clean Ru(0001) surface, reaction C6H15O3Si* + H2O → Si(nPr)(OMe)3 + OH* at a full inhibitor layer of trimethoxy(propyl)silane (bound by Si(nPr)(OMe)3 → SiC6H15O3* + ½ H2; 1.9 per nm²), cell footprint 1.57 nm²
functional: r2SCAN+rVV10
dTS(H–C) of the bond formed in the reaction: 1.35 Å
O–H separation at the saddle point for the bond that breaks: 1.31 Å
C–Ru separation at the saddle point for the bond that breaks: 2.47 Å
O-Ru interatomic distance at the TS geometry (shorter of two bonds broken in the reaction): 2.26 Å
oxygen–ruthenium distance in the transition state for the longer of the two such bonds broken in the reaction: 2.26 Å
lower limit on the imaginary-mode wavenumber at the TS: 1334 1/cm

(101) face of α-cristobalite (SiO₂) bearing 4.9 single silanols (≡Si–OH) per square nanometre, reaction O-H* + SiMe3(NHSiMe3) → O-SiMe2(NHSiMe3)* + CH4 (first ligand exchange), calculated in a cell of 1.63 square nanometers
functional: r2SCAN+rVV10
TS bond length of the new H-C bond: 1.24 Å
TS bond length of the new Si-O bond: 2.23 Å
saddle-point distance R(O···H) of the bond broken in the reaction: 1.41 Å
saddle-point distance R(Si···C) of the bond broken in the reaction: 2.20 Å
imaginary wavenumber of the transition state (lower limit): 565 1/cm

β-Si₃N₄(0001) slab carrying 6.0 OH and 6.0 NH surface groups per nm², reaction O-H* + HfCpCl3 → O-HfCl3* + CpH (HfCpCl3 = trichloro(cyclopentadienyl)hafnium), cell footprint 1.50 nm²
functional: r2SCAN+rVV10
remark: the slab has a lower form
dTS(H–C) of the bond formed in the reaction: 1.31 Å
dTS(Hf–O) of the bond formed in the reaction: 2.12 Å
O–H separation at the saddle point for the bond that breaks: 1.40 Å
lower limit on the imaginary-mode wavenumber at the TS: 939 1/cm

dimerized Si₀.₅Ge₀.₅(100)-2×1 with one H adsorbed at each end of every dimer, reaction Si-H* + AlMe2(OiPr) → Si-AlMe(OiPr)* + CH4 (ligand exchange on a hydrogen-ended surface), cell cross-section 1.22 nm² parallel to the surface
functional: r2SCAN+rVV10
remark: one random arrangement of the alloy
transition-state interatomic distance of the H–C bond made in the reaction: 1.54 Å
transition-state interatomic distance of the Al–Si bond made in the reaction: 2.68 Å
R(Si-H) in the transition-state geometry, bond broken: 1.86 Å
R(Al-C) in the transition-state geometry, bond broken: 2.09 Å
lower bound on ν‡ (imaginary mode, absolute value): 1153 1/cm

otherwise clean InP(001)-2×4 with mixed dimers, reaction AsH2C(CH3)3(g) + CH3* → AsHC(CH3)3* + CH4(g) (exchange with a surface group; the molecule's H atom bonds to the surface group's C atom, and the rest of the molecule stays on the surface) at a surface In atom, a neighbouring P bears H, 2.77 nm² cell
functional: r2SCAN+rVV10
transition-state interatomic distance of the H–C bond made in the reaction: 1.47 Å
R(As-H) in the transition-state geometry, bond broken: 1.85 Å
R(In-C) in the transition-state geometry, bond broken: 2.39 Å
lower bound on ν‡ (imaginary mode, absolute value): 1237 1/cm

otherwise hydrogen-covered 4H-SiC(11-20), reaction BH2* → BH* + H* (decomposition of an adsorbed fragment; the group's H moves to a surface C atom that is bonded to its site) at two bonded surface atoms (Si-BH2 and bare C), cell cross-section 1.07 nm² parallel to the surface
functional: r2SCAN+rVV10
remark: other bonds change too; the surface rearranged as it relaxed
transition-state interatomic distance of the H–C bond made in the reaction: 1.47 Å
R(B-H) in the transition-state geometry, bond broken: 1.31 Å
lower bound on ν‡ (imaginary mode, absolute value): 1137 1/cm

hydroxyl-terminated α-Al₂O₃(0001), 15.3 bridging OH per nm², reaction O-H* + O-Co(C5H5)* → (O)2Co* + CpH (later ligand exchange; following O-H* + CoCp2 → O-Co(C5H5)* + CpH; the grafted Co is bonded to one O and two OH of the surface), cell cross-section 1.37 nm² parallel to the surface
functional: r2SCAN+rVV10
remark: the reference surface isn't in its lowest form; the surface rearranged as it relaxed
transition-state interatomic distance of the H–C bond made in the reaction: 1.30 Å
R(O-H) in the transition-state geometry, bond broken: 1.41 Å
length of the shortest of 5 scissile Co–C bonds in the TS geometry: 2.14 Å
TS bond length r(Co–C), longest of 5 bonds broken in the reaction: 3.22 Å
lower bound on ν‡ (imaginary mode, absolute value): 1062 1/cm

otherwise adsorbate-free GaAs(110) surface, reaction H2(g) + CH3* → H* + CH4(g) (exchange with a surface group; the molecule's H atom bonds to the surface group's C atom, and the rest of the molecule stays on the surface) at a surface Ga atom, H* on an As next to the site, 1.35 nm² cell
functional: r2SCAN+rVV10
transition-state interatomic distance of the H–C bond made in the reaction: 1.46 Å
transition-state interatomic distance of the H–H bond broken in the reaction: 1.00 Å
R(Ga-C) in the transition-state geometry, bond broken: 2.17 Å
lower bound on ν‡ (imaginary mode, absolute value): 1121 1/cm

H-capped silicon (100)-(2×1) surface, one H on each atom of the dimers, reaction Si-H* + MoCp2H2 → Si-MoH2(C5H5)* + CpH (MoCp2H2 = bis(cyclopentadienyl)dihydridomolybdenum), cell footprint 1.18 nm²
functional: r2SCAN+rVV10
dTS(H–C) of the bond formed in the reaction: 1.59 Å
dTS(Mo–Si) of the bond formed in the reaction: 2.60 Å
Si–H separation at the saddle point for the bond that breaks: 2.31 Å
Mo-C interatomic distance at the TS geometry (min. of 5 bonds broken in the reaction): 2.18 Å
longest molybdenum–carbon distance in the transition state among the 5 such bonds broken in the reaction: 2.99 Å
lower limit on the imaginary-mode wavenumber at the TS: 805 1/cm

bare TiN(100) surface, reaction C5H4N* + H2O → pyridine + OH* at a full inhibitor layer of pyridine (bound by pyridine → C5H4N* + ½ H2; 4.5 per nm²), cell footprint 1.78 nm²
functional: r2SCAN+rVV10
dTS(H–C) of the bond formed in the reaction: 1.47 Å
O–H separation at the saddle point for the bond that breaks: 1.17 Å
C–Ti separation at the saddle point for the bond that breaks: 2.70 Å
N–Ti separation at the saddle point for the bond that breaks: 2.21 Å
lower limit on the imaginary-mode wavenumber at the TS: 816 1/cm
ZPE(TS) − ZPE(separated reactants): -0.01 eV

hydroxyl-terminated β-Ga₂O₃(010), 5.8 terminal OH and 5.8 bridging OH per nm², reaction O-H* + GaEt3 → O-GaEt2* + C2H6 (first ligand exchange), cell cross-section 1.37 nm² parallel to the surface
functional: r2SCAN+rVV10
transition-state interatomic distance of the H–C bond made in the reaction: 1.40 Å
transition-state interatomic distance of the Ga–O bond made in the reaction: 2.99 Å
R(O-H) in the transition-state geometry, bond broken: 1.27 Å
R(Ga-C) in the transition-state geometry, bond broken: 2.19 Å
lower bound on ν‡ (imaginary mode, absolute value): 1126 1/cm

hexagonal wurtzite ZnO(0001) surface hydroxylated with 5.6 bridge-bonded OH per nm², reaction O-H* + GaMe3 → O-GaMe2* + CH4 (first ligand exchange), cell cross-section 1.08 nm² parallel to the surface
functional: r2SCAN+rVV10
remark: the polar slab has an unscreened field
transition-state interatomic distance of the H–C bond made in the reaction: 1.29 Å
transition-state interatomic distance of the Ga–O bond made in the reaction: 1.88 Å
R(O-H) in the transition-state geometry, bond broken: 1.39 Å
R(Ga-C) in the transition-state geometry, bond broken: 2.31 Å
lower bound on ν‡ (imaginary mode, absolute value): 868 1/cm

anatase TiO₂(001) ALD starting surface with 4.7 terminal hydroxyls (OH) per nm², reaction O-H* + InMe3 → O-InMe2* + CH4 (first ligand exchange), cell cross-section 1.28 nm² parallel to the surface
functional: r2SCAN+rVV10
transition-state interatomic distance of the H–C bond made in the reaction: 1.52 Å
transition-state interatomic distance of the In–O bond made in the reaction: 2.30 Å
R(O-H) in the transition-state geometry, bond broken: 1.13 Å
R(In-C) in the transition-state geometry, bond broken: 2.35 Å
lower bound on ν‡ (imaginary mode, absolute value): 588 1/cm

clean W(110) surface, reaction C5H14NSi* + NH3 → SiMe3(NMe2) + NH2* at a full inhibitor layer of (dimethylamino)trimethylsilane (bound by SiMe3(NMe2) → SiC5H14N* + ½ H2; 2.0 per nm²), cell footprint 1.48 nm²
functional: r2SCAN+rVV10
dTS(H–C) of the bond formed in the reaction: 1.43 Å
N–H separation at the saddle point for the bond that breaks: 1.37 Å
C-W interatomic distance at the TS geometry (shorter of two bonds broken in the reaction): 2.48 Å
carbon–tungsten distance in the transition state for the longer of the two such bonds broken in the reaction: 2.68 Å
N–W separation at the saddle point for the bond that breaks: 2.50 Å
lower limit on the imaginary-mode wavenumber at the TS: 1243 1/cm

hydroxylated monoclinic ZrO₂ (-111) surface with a bridging OH density of 4.5 nm⁻², reaction O-H* + RuCp2 → O-Ru(C5H5)* + CpH (RuCp2 = bis(cyclopentadienyl)ruthenium), cell footprint 1.33 nm²
functional: r2SCAN+rVV10
dTS(H–C) of the bond formed in the reaction: 1.15 Å
dTS(Ru–O) of the bond formed in the reaction: 2.88 Å
O–H separation at the saddle point for the bond that breaks: 1.73 Å
Ru-C interatomic distance at the TS geometry (min. of 5 bonds broken in the reaction): 2.19 Å
longest ruthenium–carbon distance in the transition state among the 5 such bonds broken in the reaction: 2.38 Å
lower limit on the imaginary-mode wavenumber at the TS: 237 1/cm